First-principles data

MnNbC (space group P-62m)
functional: DFT (r2SCAN)
crystal density: 8.505 g/cc
nearest-neighbor distance averaged over all atoms: 2.229 Å
lattice parameter a: 5.936 Å
lattice constant c: 3.069 Å
average Nb-site bond length (11 nearest neighbors): 2.502 Å